Within HSE06 hybrid DFT, Ta at a substitutional site in c-silicon (lowest-energy configuration for each charge state) is found to have a lowest principal value of the force dipole tensor at defect charge q = 0 (positive when it dilates the crystal) of 5.2 eV, a P2 (q = 0), elastic dipole tensor eigenvalue with P1 ≤ P2 ≤ P3 (positive for expansion) of 5.2 eV and an elastic dipole tensor, max. principal value (q = 0, > 0 for expansion) of 8.5 eV.

A Zn atom (bonded to 4 O; to 5 O without the defect; 3.58 Å from the defect) at interstitial H (charge +1; as a hydroxyl; nearest metals Ga at 2.5 Å, In at 2.7 Å, In at 2.7 Å, In at 2.8 Å and Zn at 3.1 Å) in amorphous InGaZnO4 with a low mass density of 5.53 g cm⁻³ was studied in r2SCAN meta-GGA (remark: not checked against measurements; a learned potential made the glass; without the cell's charged background, about 0.2 eV higher per unit of positive charge; with the core hole its sign may differ), where its initial-state Zn 1s core-level binding energy shift relative to the Zn average in the defect-free film equals 0.18 eV and its initial-state Zn 1s core-level binding energy shift relative to the same atom in the defect-free structure equals 0.24 eV.

Within PBE0-D3(BJ)/SMD//B3LYP-D4 with no outer waters, the aqueous equilibrium [MoO2(O2)(OH)]⁻ + H2O2 ⇌ [MoO(O2)2(OH)]⁻ + H2O (ligand, in any protonation state: peroxide) (remark: not checked against measurements, and ωB97M-V/SMD's mean absolute error on binding constants is 8.1 log units) is found to have a decimal logarithm of the equilibrium constant K at 25 °C of 4.6.

Within ωB97M-V//r2SCAN+rVV10 with a CCSD(T) cluster correction, the etch step (*O)3Si(OH) + HF(g) → (*O)2SiF(OH) + *OH (HF breaking the Si-O back bond, with a neighbouring group of the surface as the proton's relay) on amorphous SiO2 with 4.1 OH per nm² (at a site where one Si atom starts bonded to O at 1.59, O at 1.61, O at 1.64, O at 1.65 Å, 1.45 nm² cell) (remark: r2SCAN+rVV10 missed its lab check on barriers; one patch of a glass that a learned potential made; one site of one small amorphous model; the surface is metastable, as it has a lower form) is found to have an activation energy from the adsorbed state of 1.12 eV, a TS energy relative to separated reactants of 0.44 eV and a barrier height for the reverse reaction of 1.69 eV.

Within r2SCAN + Landauer transport, interstitial H at the Σ9 (221)[1-10] symmetric tilt grain boundary in CsCl-type NiAl (1.35 solute atoms per nm²) (remark: this method missed its lab check on pure metals' clean boundaries; a lower structure may exist; may not be converged) is found to have a RA_doped − RA_clean of -0.010 fΩ m², a resistance-area product of 1.11 fΩ m², a mean probability of electron backscattering at the interface of 54.0 % and a Landauer conductance per unit area of 0.4872 ×10¹⁵ S/m².

An O interstitial in RuSi (ruthenium monosilicide) [Pm-3m] (ground-state site, O source gas: O2) was studied in PBEsol on rescaled r2SCAN geometries (remark: not checked against measurements), where its solution energy without ZPE correction equals 1.61 eV and its heat of solution with the ZPE correction calculated in r2SCAN equals 1.66 eV.

Within rev-vdW-DF2, the reaction HCOOH* → CHOH* + O* on Rh(211) precovered with 1.7 hfac per nm² (1.78 nm² cell, hfac: hexafluoroacetylacetonate) (remark: not checked against measurements; the search may have missed a lower arrangement of the layer) is found to have a reaction energy relative to isolated adsorbed species, without coadsorbate interactions of 0.12 eV.

dissociative electron ionisation of an isolated SiHBrI2 molecule giving neutral SiBrI2, H⁺ and 2 outgoing electrons was studied in ωB97M-V//ωB97X-D3(BJ) (remark: not checked against measurements), where its minimum energy thermochemically required for the reaction at 0 K equals 17.07 eV.

Tetrakis(dimethylamido)zirconium adsorbed on amorphous HfO2 with 6.7 OH per nm² (1.19 nm² cell, gas at 10 Pa) was studied in transition-state theory on r2SCAN+rVV10 (remark: not checked against measurements; one patch of a glass that a learned potential made), where its base-10 logarithm of the equilibrium fractional coverage of the intact adsorbate at 250 °C, without reactions equals -6.6.

Ga diffusion by exchange with a vacancy in Al3Sc (scandium trialuminide) [Pm-3m] (substitutional on the Al site, paired with V_Al) was studied in RPBE on r2SCAN geometries (remark: the same calculation in r2SCAN missed its lab check), where its Ea for diffusion at constant cv equals 0.89 eV.

zb-AlN:Er with Er on 4.17% of cation sites (fully relaxed, single Al46Er2N48 SQS) was studied in r2SCAN+rVV10 (remark: not checked against measurements), where its a equals 4.400 Å.

The reaction [C4H9S]* + Ta(NMe2)5 → NMe2* + [C4H9S]Ta(NMe2)4 (Ta(NMe2)5 = pentakis(dimethylamido)tantalum) at a full inhibitor layer of butanethiol (bound by BuSH → C4H9S* + ½ H2; 6.1 per nm²) on bare Cu(111) slab (supercell area 1.48 nm², p_gas = 10 Pa) was studied in transition-state theory on optB88-vdW//r2SCAN+rVV10 (remark: not checked against measurements; a surface atom is drawn up, over an unknown barrier; an inhibitor lifts off the surface, over an unknown barrier; from a constrained structure, not a true saddle; includes a rearrangement of the surface; the final products' energy is unknown; the top may be a constrained point on the way into the layer; with estimated vibrations), where its log10 of the net rate per site in s⁻¹ at 150 °C, ignoring competing reactions equals -25.0, its log10 of the net rate per site in s⁻¹ at 250 °C, ignoring competing reactions equals -20.5 and its log10 of the net rate per site in s⁻¹ at 350 °C, ignoring competing reactions equals -17.5.

gaseous GeCl3(NiPr2)⁻ (doublet, anion of: trichloro(diisopropylamino)germane) was studied in ωB97X-D3(BJ), where its Ge Hirshfeld charge equals 0.29 e, its minimum Hirshfeld atomic charge q(Cl) equals -0.36 e, its maximum Cl partial atomic charge (Hirshfeld) equals -0.26 e, its Hirshfeld charge on the diisopropylamido ligand equals -0.34 e, its Ge Hirshfeld spin population equals 0.43 and its lowest Hirshfeld atomic spin density among the Cl atoms equals 0.07.

Within CCSD(T)//PBE0-D3(BJ), the gas-phase reaction Pt(C2H4)(CO)3 → Pt(CO)3 + C2H4 (remark: not checked against measurements) is found to have an enthalpy of bond dissociation at 298 K of 25.6 kJ mol⁻¹.

Sc_Al at the 180° (21-30) domain wall in wurtzite AlN (kinked IDB* (one kink per 2½ cells) advancing by kink motion, -2% biaxial strain in the plane normal to the polar axis, defect charge 0, wall area per defect 81 Å²) was studied in r2SCAN on r2SCAN+rVV10 geometries (remark: not checked against measurements), where its binding energy of the defect to the domain wall, positive for attraction equals 0.038 eV and its abs(E_domain 1 − E_domain 2) of the defect equals 0.000 eV.

Within PBE0-D3(BJ), gaseous Ta(vinyl)Cl4 is found to have a dipole moment of 1.77 D, a HOMO eigenvalue of -8.55 eV, a calculated H-L gap of 5.20 eV, a ZPE of 123.5 kJ mol⁻¹, an entropy at 298 K and standard pressure of 445 J/(mol K) and a harmonic wavenumber of the strongest infrared band of 367 cm^-1.

Within RPBE ΔSCF on r2SCAN+rVV10 geometries, an N atom (in C8H24N4Ta; bonded to 2 C and Ta; N-C 1.44 to 1.46 Å, N-Ta 2.04 Å) of reacted Ta(NMe2)5 (split into C8H24N4Ta (on Si and Ti) and C2H6N (on Ti)) on clean C54-TiSi2(001) (0.64 nm⁻² coverage) (remark: not checked against measurements; the thin slab distorts; the surface is metastable, as it has a lower form; other products may be lower) is found to have a ΔBE(N 1s) vs. the mean BE of inequivalent N atoms bonded to 2 C and Ta in Ta(NMe2)5(g), after adding the work function Φ of the adsorbate-free surface of -0.78 eV.

Within PBEsol (partly with r2SCAN force constants) + T-matrix and Boltzmann transport, a Co dopant on a Ga site in beta-gallium oxide (neutral defects on octahedrally coordinated Ga sites at 1×10²⁰ cm⁻³, orientation-averaged) (remark: the same calculation in r2SCAN missed its lab check) is found to have a kL (T = 200 K) of 26.7 W/(m K), a kL (T = 400 K) of 11.8 W/(m K) and a kL (T = 600 K) of 7.67 W/(m K).

Within HSE06//r2SCAN+rVV10, the removal of one surface atom as GeHCl2(g) on HCl/Ge(100) at a coverage of 6.3 HCl per nm², starting from the clean p(2×2) buckled-dimer surface (1.28 nm^2 surface supercell) (remark: not checked against measurements; a rebuilt layer, which a real surface needn't reach; an upper bound) is found to have a lowest removal energy found among the sites, with any ligands supplied by the surface of 2.13 eV.

hcp-Ru STGB (10-11)[1-210] with Ta solute (area per solute atom of 0.66 nm²) was studied in RPBE (remark: only its sign in r2SCAN was checked against measurements), where its solute-induced change in the work of separation per solute atom in the Rice-Wang model, lowest-energy site on either fracture surface (negative = embrittling) equals 0.05 eV.

The removal of one surface atom as PtCl2(g) on initially unpassivated platinum (111) surface with chlorine adsorbed to an areal density of 5.0 atoms/nm² (0.80 nm^2 surface supercell) was studied in rev-vdW-DF2//r2SCAN+rVV10 (remark: not checked against measurements; an upper bound), where its lowest removal energy found among the sites, with any ligands supplied by the surface equals 4.21 eV.

ReO3⁺ formation from gas-phase ReO3Br (e⁻ + ReO3Br → ReO3⁺ + Br + 2e⁻) was studied in CCSD(T)//ωB97X-D3(BJ) (remark: not checked against measurements; some of this molecule's thresholds have a large triples correction), where its minimum energy thermochemically required for the reaction at 0 K equals 13.96 eV.

Within RPBE//rev-vdW-DF2, the reaction Ta(CH3O)2* + H* → Ta(CH3O)* + CH3OH* on N-terminated ε-TaN(10-11) (remark: this method puts whole depositions too far uphill) is found to have a reaction energy relative to isolated adsorbed species, without coadsorbate interactions of 1.55 eV.

MoCl5 adsorbed on a full inhibitor layer of methanesulfonic acid (bound by MeSO3H → CH3SO3* + ½ H2; 5.9 per nm²) on bare Mo(110) slab (simulation cell cross-section 1.54 nm²) was studied in transition-state theory on optB88-vdW//r2SCAN+rVV10 (remark: not checked against measurements; each molecule is taken to wait as the bound ion; the adsorbed precursor is ionized, so this holds only at about one per cell; with estimated vibrations), where its Arrhenius activation energy for molecular desorption (400 °C) equals 1.24 eV, its 250 °C rate constant for desorption as the intact molecule, as log10(k/s⁻¹) equals 4.8, its 400 °C rate constant for desorption as the intact molecule, as log10(k/s⁻¹) equals 7.6 and its 550 °C rate constant for desorption as the intact molecule, as log10(k/s⁻¹) equals 9.2.

Within DFT (PBEsol), an O vacancy in a stack of amorphous HfO2 between TaN(001) electrodes with 4.8 more O per nm² (2.0 Å from the electrode's outer plane at interface 1, at a site bonded to 2 Hf + 1 Ta, 8.0×10¹³ per cm²) (remark: one site in one model; includes another atom's leaving its site; only metastable here; not checked against measurements) is found to have a formation energy with the electron reservoir at the electrode Fermi level and O2 molecules as the atomic reservoir of 5.00 eV, an O scavenging energy with this site's O substituting at an already empty N site in the electrode (negative = energy gain) of 3.06 eV and a segregation energy of this site's O to the nearer interface (negative = segregation favored) of 1.78 eV.

the gas-phase reaction TaCl4(OEt) → TaCl3(OEt) + Cl was studied in ωB97M-V//PBE0-D3(BJ), where its enthalpy of bond dissociation at 298 K equals 372.0 kJ mol⁻¹, its reaction free energy at 298 K and 1 bar equals 330 kJ mol⁻¹, its reaction free energy at 500 K and 1 bar equals 302 kJ mol⁻¹ and its reaction free energy at 700 K and 1 bar equals 273 kJ mol⁻¹.

Within LDA + Kubo-Greenwood on PBEsol geometries, molybdenum atoms randomly occupying tantalum lattice sites in TaC (tantalum carbide) [Fm-3m] (mean over directions with stationary atoms, defect-to-lattice-site ratio 2.9:100, or 6% of the tantalum positions) (remark: not checked against measurements) is found to have a ρ0 of 13.4 μΩ·cm and a residual electrical resistivity normalized by defect concentration of 4.6 μΩ cm per % of sites.

planar-constrained hexagonal h-GaN with 33.3% of the cations replaced by Zn and 16.7% by Nb (fully relaxed, single Ga24Zn16Nb8N48 SQS) was studied in HSE06 on r2SCAN+rVV10 geometries (remark: not checked against measurements), where its VBM position with the wurtzite VBM as zero, anion-aligned equals -0.70 eV and its lowest unoccupied level relative to that of the wurtzite phase, aligned at the anions equals -0.18 eV.

the gas-phase reaction InMe2(NMe2) → InMe2 + NMe2 was studied in PBE0-D3(BJ) (remark: not checked against measurements), where its enthalpy of bond dissociation at 298 K equals 249.7 kJ mol⁻¹ and its ΔS of reaction at T = 298 K and p = 1 bar equals 191 J/(mol K).

Within rev-vdW-DF2//r2SCAN+rVV10, the reaction Mo(NMe2)4 → C8H23MoN4* + H* (by C-H scission, on the surface's metal atoms; Mo(NMe2)4 = tetrakis(dimethylamido)molybdenum) at a full inhibitor layer of aniline (bound by aniline → C6H6N* + ½ H2; 4.5 per nm²), less one molecule per cell, on TiN (100), bare (simulation cell cross-section 1.78 nm²) (remark: not checked against measurements; other bonds change too) is found to have a reaction energy with the products still adsorbed, referenced to the separated reactants of 0.63 eV.

The reaction Hf(OtBu)4 → Hf(OtBu)3* + OtBu* (Hf(OtBu)4 = tetrakis(tert-butoxo)hafnium) on amorphous Ta2O5 with 4.7 OH/nm² (simulation cell cross-section 1.27 nm²) was studied in ωB97M-V//r2SCAN+rVV10 (remark: not checked against measurements; one patch of a glass that a learned potential made; the slab has a lower form), where its reaction energy with the products still adsorbed, referenced to the separated reactants equals -2.34 eV.

Within r2SCAN-D4//ωB97X-D3(BJ), the reactant complex for gas-phase abstraction from RhCl(PF3)2 by SiH3 to give Rh(PF3)2 and SiH3Cl (doublet state) (remark: not checked against measurements) is found to have an enthalpy at 298 K with respect to the infinitely separated reactants of -178.8 kJ mol⁻¹.